Relaxed structures from a DFT study of interstitial Be at the B core of the 90° Shockley partial in BAs (F-43m)

They can include metastable forms and reference structures, such as a clean host or a free molecule. Learned potentials proposed many of the starting structures, and made any amorphous part.

The defect in the dipole's cell (As288B288Be, charge +2), relaxed in r2SCAN:
577
Lattice="16.5858 -16.6472 0.0114 18.557 16.6472 -0.0169 0 0 13.5337" pbc="T T T"
As 17.322 -14.204 0.023
B 19.233 -13.492 0.023
As 13.287 -11.444 0.016
As 19.149 -11.421 0.016
B 15.238 -10.739 0.018
B 21.065 -10.701 0.011
As 9.283 -8.683 0.015
As 15.206 -8.658 0.013
As 21.04 -8.648 0.008
B 17.163 -7.967 0.013
As 17.185 -5.892 0.012
As 22.989 -5.916 0.004
B 24.934 -5.262 0.02
B 7.271 -5.159 0.006
B 13.273 -5.184 0.009
B 19.147 -5.203 0.009
As 24.967 -3.21 0.03
As 7.183 -3.058 0.005
As 13.362 -3.099 0.005
As 19.231 -3.13 0.009
B 3.211 -2.426 0.024
B 15.373 -2.416 0.011
B 21.202 -2.449 0.001
As 15.595 -0.343 0.022
B 0.978 0.356 0.032
B 17.575 0.354 0.004
As 17.8 2.426 0.009
As 29.996 2.375 0.016
As 6.47 2.508 0.007
As 12.046 2.55 0.015
B 25.825 3.013 0.035
B 19.789 3.12 0.006
B 31.936 3.126 0.01
B 13.998 3.159 0.008
As 25.849 5.132 0.016
As 14.071 5.22 0.008
As 19.893 5.196 0.006
B 27.84 5.842 0.004
B 16.019 5.895 0.005
B 21.877 5.878 0.009
As 10.251 7.978 -0.007
As 16.051 7.959 0.006
As 21.909 7.966 0.006
B 12.191 8.635 0.015
B 17.994 8.656 0.003
B 23.881 8.66 0.01
As 12.183 10.674 0.032
As 17.975 10.728 0.001
As 23.862 10.761 0.003
B 14.105 11.371 -0.004
B 19.913 11.432 0.001
As 19.834 13.508 0.001
B 15.941 14.177 -0.007
B 26.908 -2.585 0.109
As 2.979 -0.336 0.065
B 6.668 0.416 0.085
B 11.648 0.544 0.289
As 27.215 -0.59 0.413
Be 10.494 -1.02 0.454
B 9.881 0.628 1.026
As 29.49 -0.559 1.544
As 9.322 2.579 1.532
B 10.289 -5.179 1.641
B 7.358 5.969 1.643
As 14.406 -14.215 1.71
B 16.331 -13.5 1.714
As 16.235 -11.429 1.708
As 22.034 -11.39 1.694
B 12.257 -10.787 1.707
B 18.17 -10.73 1.707
As 12.24 -8.676 1.699
As 18.138 -8.659 1.703
As 23.931 -8.647 1.679
B 8.293 -7.97 1.708
B 14.214 -7.973 1.706
B 20.079 -7.962 1.701
B 25.875 -8.005 1.696
As 25.875 -5.976 1.705
As 14.238 -5.88 1.707
As 20.098 -5.898 1.701
As 8.286 -5.843 1.698
B 16.219 -5.196 1.706
B 22.047 -5.219 1.697
As 22.116 -3.153 1.698
As 4.239 -3.102 1.716
As 10.32 -3.054 1.667
As 16.306 -3.117 1.71
B 29.703 -2.585 1.697
B 24.067 -2.493 1.714
B 6.198 -2.354 1.738
B 18.294 -2.426 1.701
B 12.429 -2.349 1.692
As 18.492 -0.354 1.693
As 24.24 -0.409 1.682
B 20.492 0.343 1.667
B 33.227 0.346 1.684
B 14.735 0.375 1.728
As 14.908 2.445 1.706
As 20.748 2.412 1.69
As 3.629 2.459 1.708
B 28.871 2.98 1.704
B 16.871 3.129 1.701
B 22.784 3.076 1.692
B 5.505 3.202 1.694
B 11.184 3.303 1.687
As 28.828 5.118 1.695
As 16.968 5.199 1.698
As 22.86 5.168 1.697
As 11.206 5.313 1.691
B 24.861 5.833 1.717
B 13.144 5.932 1.698
B 18.93 5.892 1.697
As 13.16 7.97 1.705
As 18.967 7.967 1.696
As 24.878 7.954 1.703
B 15.091 8.653 1.698
B 20.926 8.663 1.696
As 15.073 10.709 1.697
As 20.909 10.746 1.694
B 16.994 11.417 1.693
B 22.865 11.459 1.696
As 16.918 13.484 1.686
B 18.828 14.2 1.691
As 18.612 16.29 1.698
B 27.805 -5.323 1.755
As 27.801 -3.295 1.799
As 12.776 -0.273 1.799
B 3.946 0.382 1.771
As 26.739 2.313 1.776
As 6.011 -0.261 1.883
B 26.195 0.282 1.939
As 9.846 -0.245 3.09
B 9.381 -2.304 3.325
As 32.276 -0.385 3.343
B 23.307 0.304 3.344
B 30.234 0.308 3.316
B 8.335 3.282 3.264
As 8.328 5.305 3.312
As 17.327 -14.203 3.405
B 19.235 -13.488 3.408
As 13.281 -11.451 3.397
As 19.148 -11.423 3.399
B 15.235 -10.745 3.398
B 21.067 -10.717 3.393
As 9.28 -8.685 3.399
As 15.205 -8.663 3.396
As 21.037 -8.662 3.39
B 11.251 -7.963 3.386
B 17.163 -7.97 3.395
B 22.969 -7.981 3.377
As 17.186 -5.895 3.394
As 22.974 -5.942 3.386
As 11.266 -5.843 3.379
B 24.916 -5.319 3.391
B 13.259 -5.164 3.398
B 19.146 -5.203 3.392
B 7.308 -5.113 3.402
As 24.931 -3.3 3.397
As 30.641 -3.211 3.408
As 13.326 -3.07 3.425
As 19.229 -3.132 3.39
As 7.283 -2.976 3.403
B 3.195 -2.43 3.402
B 15.355 -2.406 3.406
B 21.191 -2.446 3.386
As 21.356 -0.37 3.372
As 2.961 -0.339 3.418
As 15.572 -0.335 3.448
B 0.987 0.358 3.392
B 11.796 0.408 3.447
B 17.578 0.355 3.41
As 17.804 2.426 3.394
As 23.717 2.363 3.414
As 29.965 2.382 3.377
As 12.031 2.491 3.38
As 6.456 2.563 3.398
B 13.982 3.144 3.394
B 19.795 3.117 3.386
B 31.924 3.116 3.378
As 25.843 5.127 3.434
As 14.066 5.21 3.391
As 19.896 5.196 3.387
B 27.839 5.835 3.395
B 16.015 5.89 3.389
B 21.881 5.879 3.387
B 10.25 5.966 3.377
As 10.252 7.993 3.387
As 16.049 7.954 3.388
As 21.915 7.971 3.386
B 12.195 8.635 3.401
B 17.991 8.654 3.387
B 23.891 8.672 3.39
As 12.19 10.668 3.421
As 17.972 10.725 3.384
As 23.884 10.784 3.385
B 14.103 11.38 3.396
B 19.909 11.427 3.384
As 19.827 13.501 3.38
B 15.938 14.179 3.377
B 26.828 -2.596 3.507
B 25.815 3.007 3.477
B 6.912 0.569 3.699
As 26.515 -0.593 3.813
B 8.547 0.573 4.423
As 24.229 -0.567 4.928
As 9.184 2.529 4.934
B 33.217 0.345 5.047
B 7.367 5.955 5.031
As 14.39 -14.219 5.089
B 16.322 -13.507 5.094
As 16.23 -11.433 5.092
As 22.033 -11.385 5.092
B 12.28 -10.752 5.088
B 18.166 -10.735 5.09
As 12.254 -8.657 5.08
As 18.133 -8.665 5.087
As 23.936 -8.651 5.064
B 8.288 -7.97 5.091
B 14.222 -7.962 5.085
B 20.073 -7.971 5.082
B 25.873 -7.989 5.087
As 25.875 -5.958 5.096
As 14.244 -5.876 5.086
As 20.089 -5.912 5.083
As 8.288 -5.848 5.089
B 27.81 -5.308 5.124
B 16.224 -5.195 5.085
B 22.033 -5.242 5.077
B 10.272 -5.131 5.069
As 22.085 -3.193 5.078
As 4.217 -3.122 5.086
As 16.314 -3.119 5.09
As 10.294 -3.013 5.063
B 24.025 -2.58 5.074
B 29.662 -2.509 5.087
B 6.15 -2.365 5.091
B 18.3 -2.425 5.083
B 12.34 -2.346 5.126
As 18.502 -0.352 5.094
As 29.479 -0.414 5.055
B 20.48 0.348 5.072
B 3.836 0.376 5.121
B 14.586 0.375 5.145
As 14.89 2.442 5.093
As 20.734 2.418 5.083
As 3.629 2.463 5.089
B 16.864 3.123 5.083
B 22.752 3.098 5.084
B 28.953 3.085 5.096
B 5.512 3.219 5.094
B 11.125 3.18 5.064
As 11.175 5.239 5.065
As 16.966 5.197 5.082
As 22.849 5.181 5.084
As 28.878 5.173 5.083
B 13.122 5.9 5.082
B 18.93 5.887 5.079
B 24.846 5.856 5.101
As 13.148 7.95 5.089
As 18.965 7.963 5.078
As 24.871 7.963 5.087
B 15.086 8.637 5.079
B 20.924 8.656 5.078
As 15.075 10.691 5.078
As 20.904 10.738 5.075
B 16.993 11.415 5.075
B 22.855 11.444 5.076
As 16.923 13.488 5.07
B 18.836 14.2 5.072
As 18.625 16.291 5.061
As 27.799 -3.277 5.16
As 5.787 -0.284 5.176
As 12.504 -0.259 5.249
As 26.987 2.347 5.165
B 27.53 0.305 5.328
As 8.667 -0.268 6.417
B 9.128 -2.328 6.674
As 21.435 -0.379 6.729
As 32.354 -0.378 6.748
B 23.486 0.305 6.7
B 30.412 0.304 6.716
As 23.755 2.372 6.745
B 8.338 3.262 6.663
As 8.32 5.288 6.717
As 17.323 -14.204 6.789
B 19.233 -13.493 6.789
As 13.286 -11.443 6.783
As 19.149 -11.422 6.782
B 15.238 -10.739 6.784
B 21.066 -10.7 6.777
As 9.282 -8.681 6.784
As 15.205 -8.658 6.78
As 21.04 -8.648 6.775
B 11.256 -7.967 6.768
B 17.163 -7.967 6.779
B 22.977 -7.964 6.759
As 11.275 -5.86 6.752
As 17.184 -5.891 6.779
As 22.989 -5.917 6.77
B 24.935 -5.262 6.787
B 7.254 -5.171 6.778
B 13.266 -5.177 6.775
B 19.147 -5.203 6.776
As 24.967 -3.211 6.797
As 30.643 -3.227 6.762
As 7.184 -3.08 6.773
As 13.349 -3.091 6.778
As 19.231 -3.13 6.776
B 3.21 -2.427 6.792
B 15.362 -2.414 6.777
B 21.202 -2.449 6.768
As 2.98 -0.337 6.831
As 15.58 -0.341 6.79
B 0.979 0.356 6.798
B 6.733 0.402 6.843
B 17.564 0.353 6.771
As 17.797 2.424 6.776
As 29.996 2.375 6.783
As 6.483 2.494 6.773
As 12.066 2.556 6.792
B 25.824 3.014 6.802
B 19.786 3.119 6.773
B 31.936 3.127 6.777
B 14.003 3.179 6.776
As 25.849 5.132 6.783
As 14.078 5.229 6.776
As 19.891 5.194 6.774
B 27.839 5.844 6.772
B 10.247 5.948 6.753
B 16.022 5.903 6.773
B 21.874 5.875 6.776
As 10.252 7.978 6.76
As 16.054 7.963 6.773
As 21.905 7.961 6.773
B 12.191 8.636 6.782
B 17.995 8.659 6.77
B 23.875 8.654 6.778
As 12.184 10.675 6.799
As 17.976 10.73 6.768
As 23.857 10.75 6.771
B 14.106 11.371 6.763
B 19.913 11.432 6.768
As 19.834 13.508 6.768
B 15.942 14.178 6.76
B 26.909 -2.585 6.876
B 11.603 0.575 7.066
As 27.215 -0.59 7.18
B 9.95 0.572 7.753
As 29.49 -0.559 8.311
As 9.324 2.546 8.29
As 23.931 -8.647 8.445
B 10.28 -5.127 8.415
As 10.307 -3.01 8.356
B 12.389 -2.354 8.449
As 24.24 -0.41 8.449
B 20.489 0.342 8.434
B 11.175 3.31 8.449
B 7.358 5.971 8.407
As 14.405 -14.215 8.477
B 16.33 -13.5 8.479
As 16.235 -11.428 8.474
As 22.035 -11.392 8.458
B 12.256 -10.785 8.473
B 18.17 -10.73 8.472
As 12.239 -8.674 8.465
As 18.138 -8.659 8.469
B 8.29 -7.965 8.476
B 14.214 -7.972 8.472
B 20.079 -7.962 8.467
B 25.875 -8.005 8.463
As 25.875 -5.977 8.473
As 14.236 -5.879 8.47
As 20.098 -5.898 8.467
As 8.29 -5.84 8.463
B 27.806 -5.323 8.522
B 16.218 -5.196 8.471
B 22.048 -5.22 8.463
As 22.116 -3.153 8.465
As 4.238 -3.103 8.485
As 16.304 -3.117 8.473
B 29.703 -2.585 8.463
B 24.067 -2.493 8.481
B 6.193 -2.361 8.496
B 18.292 -2.427 8.466
As 18.488 -0.354 8.457
As 12.735 -0.285 8.531
B 33.227 0.346 8.45
B 3.952 0.38 8.532
B 14.699 0.368 8.492
As 26.739 2.313 8.543
As 14.904 2.442 8.469
As 20.747 2.411 8.457
As 3.631 2.458 8.472
B 28.871 2.981 8.471
B 16.866 3.127 8.468
B 22.783 3.076 8.459
B 5.506 3.201 8.45
As 28.828 5.118 8.462
As 16.967 5.198 8.465
As 22.859 5.167 8.463
As 11.204 5.312 8.459
B 24.86 5.833 8.484
B 13.143 5.935 8.465
B 18.929 5.891 8.464
As 13.16 7.972 8.472
As 18.966 7.967 8.463
As 24.877 7.953 8.469
B 15.091 8.655 8.465
B 20.925 8.662 8.463
As 15.074 10.71 8.464
As 20.908 10.745 8.462
B 16.994 11.417 8.46
B 22.862 11.457 8.463
As 16.919 13.485 8.454
B 18.828 14.2 8.458
As 18.611 16.291 8.463
As 27.801 -3.295 8.566
As 6.018 -0.264 8.628
B 26.195 0.282 8.706
As 9.844 -0.237 9.781
B 9.394 -2.295 10.049
B 8.335 3.286 10.003
B 22.969 -7.982 10.143
As 11.264 -5.842 10.129
As 21.355 -0.371 10.137
As 32.276 -0.385 10.11
B 23.307 0.304 10.111
B 30.234 0.309 10.083
As 29.965 2.382 10.143
As 12.027 2.485 10.133
B 31.924 3.116 10.144
As 8.327 5.307 10.077
B 10.248 5.968 10.142
As 19.826 13.501 10.148
B 15.938 14.179 10.144
As 17.326 -14.203 10.17
B 19.234 -13.487 10.171
As 13.282 -11.451 10.163
As 19.148 -11.423 10.164
B 15.235 -10.745 10.164
B 21.067 -10.718 10.157
As 9.28 -8.685 10.164
As 15.205 -8.663 10.162
As 21.037 -8.663 10.157
B 11.251 -7.96 10.152
B 17.163 -7.97 10.161
As 17.185 -5.895 10.159
As 22.974 -5.943 10.153
B 24.916 -5.319 10.158
B 13.259 -5.168 10.163
B 19.146 -5.203 10.158
B 7.308 -5.11 10.163
As 24.931 -3.3 10.164
As 30.641 -3.211 10.175
As 13.328 -3.075 10.161
As 19.229 -3.132 10.156
As 7.292 -2.972 10.156
B 3.194 -2.43 10.167
B 15.353 -2.41 10.169
B 21.191 -2.446 10.153
As 2.959 -0.339 10.177
As 15.568 -0.338 10.198
B 0.986 0.358 10.156
B 11.782 0.404 10.2
B 17.576 0.354 10.175
As 17.803 2.426 10.158
As 23.717 2.363 10.181
As 6.455 2.568 10.154
B 25.814 3.007 10.244
B 13.978 3.142 10.157
B 19.795 3.117 10.152
As 25.843 5.127 10.201
As 14.065 5.209 10.155
As 19.896 5.195 10.153
B 27.839 5.836 10.162
B 16.014 5.89 10.156
B 21.881 5.879 10.154
As 10.252 7.993 10.155
As 16.048 7.954 10.154
As 21.915 7.971 10.152
B 12.195 8.635 10.168
B 17.99 8.654 10.154
B 23.891 8.673 10.156
As 12.19 10.668 10.189
As 17.972 10.725 10.152
As 23.885 10.785 10.15
B 14.103 11.381 10.163
B 19.908 11.427 10.151
B 26.827 -2.596 10.274
B 6.9 0.574 10.442
As 26.515 -0.593 10.579
B 8.549 0.586 11.111
As 24.228 -0.566 11.695
As 9.177 2.541 11.683
As 12.256 -8.66 11.843
As 23.935 -8.651 11.832
B 20.073 -7.972 11.849
As 14.246 -5.878 11.848
As 20.089 -5.912 11.85
As 8.291 -5.847 11.848
B 22.033 -5.243 11.844
B 10.279 -5.148 11.83
As 22.085 -3.193 11.845
As 10.313 -3.029 11.775
B 24.025 -2.58 11.841
B 6.153 -2.357 11.842
B 18.301 -2.425 11.85
As 29.479 -0.414 11.822
B 20.481 0.348 11.838
B 33.217 0.345 11.814
As 20.735 2.418 11.849
B 16.866 3.123 11.85
B 11.119 3.173 11.815
As 11.175 5.238 11.83
As 16.966 5.196 11.847
As 28.879 5.172 11.849
B 13.121 5.897 11.847
B 18.93 5.887 11.846
B 7.366 5.955 11.795
As 18.966 7.963 11.845
B 15.086 8.635 11.846
B 20.925 8.656 11.845
As 15.074 10.69 11.845
As 20.905 10.738 11.842
B 16.993 11.415 11.842
B 22.857 11.446 11.841
As 16.922 13.487 11.838
B 18.835 14.2 11.839
As 18.625 16.291 11.827
As 14.39 -14.219 11.856
B 16.322 -13.507 11.861
As 16.23 -11.433 11.858
As 22.031 -11.382 11.857
B 12.281 -10.754 11.855
B 18.167 -10.735 11.857
As 18.133 -8.665 11.854
B 8.29 -7.971 11.857
B 14.223 -7.964 11.852
B 25.873 -7.989 11.854
As 25.874 -5.958 11.864
B 27.81 -5.308 11.891
B 16.225 -5.196 11.852
As 27.799 -3.277 11.927
As 4.219 -3.121 11.853
As 16.315 -3.121 11.851
B 29.662 -2.509 11.854
B 12.363 -2.366 11.875
As 18.503 -0.352 11.857
As 5.77 -0.277 11.922
B 3.823 0.379 11.884
B 14.616 0.376 11.91
As 26.987 2.346 11.932
As 14.893 2.441 11.854
As 3.624 2.466 11.853
B 22.753 3.098 11.851
B 28.953 3.084 11.863
B 5.508 3.221 11.852
As 22.85 5.181 11.851
B 24.847 5.857 11.868
As 13.148 7.949 11.855
As 24.873 7.965 11.852
As 12.54 -0.279 11.964
B 27.53 0.305 12.094
As 8.581 -0.19 13.112
B 9.148 -2.33 13.394
B 8.333 3.258 13.421
B 11.258 -7.976 13.534
B 22.977 -7.964 13.527
As 11.284 -5.871 13.508
As 30.643 -3.227 13.529
As 21.435 -0.379 13.496
As 32.354 -0.378 13.515
B 23.487 0.305 13.467
B 30.412 0.304 13.483
As 23.756 2.372 13.512
As 8.317 5.29 13.485
B 10.248 5.945 13.519
